First-principles data

| formula | symmetry | functional | remark | RPA formation energy [eV per atom] |
|---|---|---|---|---|
| tetragonal Ti6CN2 | P4_2/mnm | the RPA on formation and cohesion (on r2SCAN's orbitals) | from hcp Ti | -1.11 |